DFT results

Calculations on the formation of the CO⁺/OH⁻ ion pair in electron collisions with free HOCO molecules (parent molecule: hydroxyformyl radical) with r2SCAN-D4//ωB97X-D3(BJ) (remark: not checked against measurements) yield a thermochemical threshold energy at 0 K of 13.64 eV.

Calculations on the gas-phase electron-impact dissociative ionization e + Ni(CO)(PF3) → Ni(PF3)⁺ + CO + 2e with r2SCAN-D4//ωB97X-D3(BJ) (remark: not checked against measurements) yield a thermochemical threshold energy at 0 K of 9.98 eV.

Calculations on the dipolar dissociation (DD) channel e⁻ + CFBr → F⁻ + [CBr]⁺ + e⁻ (gas phase) with PBE0-D3(BJ)//ωB97X-D3(BJ) (remark: not checked against measurements) yield a thermochemical threshold energy at 0 K of 10.64 eV.

Calculations on the gas-phase electron-impact dissociative ionization e + Nb(NH2)4 → Nb(NH2)3⁺ + NH2 + 2e with r2SCAN-D4//ωB97X-D3(BJ) (remark: not checked against measurements) yield a thermochemical threshold energy at 0 K of 9.44 eV.

Calculations on the gas-phase dissociative electron attachment e⁻ + AlCpCl2 → AlCpCl + Cl⁻ with CCSD(T)//ωB97X-D3(BJ) (remark: not checked against measurements) yield a thermochemical threshold energy at 0 K of 1.32 eV.

With r2SCAN-D4//ωB97X-D3(BJ), we obtain for the gas-phase dissociative ionization e⁻ + ZnMeF → ZnMe⁺ + F + 2 e⁻ (remark: not checked against measurements) a thermochemical threshold energy at 0 K of 12.93 eV.

With CCSD(T)//ωB97X-D3(BJ), we obtain for the gas-phase electron-impact dissociative ionization e + W(OH)2 → W(OH)⁺ + OH + 2e (remark: not checked against measurements; a ground state's spin is unsure) a thermochemical threshold energy at 0 K of 12.78 eV.

With r2SCAN-D4//ωB97X-D3(BJ), we obtain for the gas-phase dissociative electron attachment e⁻ + SF4Br → SF3Br⁻ + F (remark: not checked against measurements; a species has a lower, rearranged form; the neutral has a lower form) a thermochemical threshold energy at 0 K of -0.80 eV.

With CCSD(T)//ωB97X-D3(BJ), we obtain for the dipolar dissociation (DD) channel e⁻ + ZrH2 → H⁻ + [ZrH]⁺ + e⁻ (gas phase) (remark: not checked against measurements) a thermochemical threshold energy at 0 K of 8.91 eV.

Calculations on the gas-phase ion-pair formation e⁻ + AlMe3 → AlMe2⁺ + CH3⁻ + e⁻ with CCSD(T)//ωB97X-D3(BJ) (remark: not checked against measurements) yield a thermochemical threshold energy at 0 K of 9.66 eV.

Calculations on the gas-phase dissociative electron attachment e⁻ + RuCpEt(CO) → RuEt(CO)⁻ + Cp with r2SCAN-D4//ωB97X-D3(BJ) (remark: not checked against measurements; a ground state's spin is unsure) yield a thermochemical threshold energy at 0 K of 3.04 eV.

With r2SCAN-D4//ωB97X-D3(BJ), we obtain for the gas-phase ion-pair formation e⁻ + Si(iBu)F3 → Si(iBu)F2⁺ + F⁻ + e⁻ (remark: not checked against measurements) a thermochemical threshold energy at 0 K of 10.70 eV.

Calculations on the gas-phase ion-pair formation e⁻ + GeF(OH) → Ge(OH)⁺ + F⁻ + e⁻ with B2GP-PLYP-D3(BJ)//ωB97X-D3(BJ) (remark: not checked against measurements) yield a thermochemical threshold energy at 0 K of 9.12 eV.

With ωB97M-V//ωB97X-D3(BJ), we obtain for the dipolar dissociation (DD) channel e⁻ + RuF3Cl → F⁻ + [RuF2Cl]⁺ + e⁻ (gas phase) (remark: not checked against measurements; a ground state's spin is unsure) a thermochemical threshold energy at 0 K of 10.09 eV.

With PBE0-D3(BJ)//ωB97X-D3(BJ), we obtain for the gas-phase ion-pair formation e⁻ + MoCpBr → MoBr⁺ + Cp⁻ + e⁻ (remark: not checked against measurements) a thermochemical threshold energy at 0 K of 10.03 eV.

With ωB97M-V//ωB97X-D3(BJ), we obtain for the gas-phase dissociative electron attachment e⁻ + ZnEt(nBu) → ZnEt + nBu⁻ (remark: not checked against measurements) a thermochemical threshold energy at 0 K of 2.91 eV.